We ran PBEsol on SnCdNa2Te4 (I-42m, No. 121) and found that its bulk modulus is 24 GPa.
When GaIn2AsSb2 (010) (Imm2, No. 44) (20.2 Å film) is calculated with PBE, the mean distance to the nearest neighbour is 2.665 Å, the distance between the film's outermost nuclei is 18.39 Å and the shortest distance between two atoms is 2.601 Å.
We ran LAK on Ir2NbHfO8 (C2/m, No. 12) and found that its density of states within about 0.4 eV of the Fermi level is 0.271 states/eV per atom.
We ran LDA on AlGa4Sb5 (Imm2, No. 44) and found that its volume is 27.9 Å³/atom.